First-principles data

- Ti at the Σ9 (114)[1-10] symmetric tilt grain boundary in bcc W, substituting for W 2.0 Å from the boundary plane, one solute atom per 0.85 nm²: r2SCAN (remark: this method missed its lab check) segregation energy relative to a substitutional site in bulk W (negative = favorable segregation) 0.29 eV